Simulation summary

| Compound | Space group | System | Method | Remark | Result |
|---|---|---|---|---|---|
| gallium antimonide-I | - | gallium on the antimony site, charge -2 | r2SCAN | such values missed their lab check, which had only other elements; one k-point can split like atoms by about 0.3 eV | initial-state Ga 2p core-level binding energy shift relative to the pristine crystal for an atom 0.0 Å from the defect center -1.90 eV; initial-state Ga 2p core-level shift (CLS) in binding energy vs. pristine bulk, mean over 4 atoms 2.4 Å from the defect centre -0.92 eV; initial-state Sb 3d core-level shift (CLS) in binding energy vs. pristine bulk, mean over 11 atoms 4.3 Å from the defect centre -0.44 eV |
| zinc blende gallium phosphide | F$\bar{4}$3m | oxygen atom occupying a phosphorus lattice site adjacent to an oxygen atom occupying a phosphorus lattice site, charge -2 | r2SCAN | such values missed their lab check, which had only other elements; one k-point can split like atoms by about 0.3 eV | initial-state Ga 2p core-level binding energy shift relative to the pristine crystal for an atom 1.9 Å from the defect center -0.84 eV; initial-state Ga 2p core-level binding energy shift relative to the pristine crystal for an atom 2.1 Å from the defect center -0.11 eV; initial-state Ga 2p core-level binding energy shift relative to the pristine crystal for an atom 2.4 Å from the defect center -0.42 eV; initial-state Ga 2p core-level binding energy shift relative to the pristine crystal for an atom 2.9 Å from the defect center -0.53 eV; initial-state Ga 2p core-level binding energy shift relative to the pristine crystal for an atom 3.0 Å from the defect center -0.06 eV; initial-state P 2p core-level binding energy shift relative to the pristine crystal for an atom 3.1 Å from the defect center -0.93 eV |
| CuAu-I ordered InGaAs$_2$ | - | sulfur atom occupying an arsenic lattice site adjacent to hydrogen in an interstitial position, In and Ga in alternate (001) planes (the real alloy is mostly random), charge 0 | r2SCAN | such values missed their lab check, which had only other elements; one k-point can split like atoms by about 0.3 eV | initial-state Ga 2p core-level binding energy shift relative to the pristine crystal for an atom 1.0 Å from the defect center -0.77 eV; initial-state Ga 2p core-level binding energy shift relative to the pristine crystal for an atom 4.1 Å from the defect center 0.18 eV; initial-state In 3d core-level binding energy shift relative to the pristine crystal, averaged over 2 atoms at 4.2 Å from the defect center (lower value of 2 inequivalent site types at that distance) -0.11 eV; In 3d BE(defective) − BE(pristine), initial state only, 2-atom mean for the higher-valued of 2 kinds of site at 4.2 Å from the defect centre 0.33 eV; initial-state Ga 2p core-level binding energy shift relative to the pristine crystal for an atom 4.3 Å from the defect center -0.15 eV |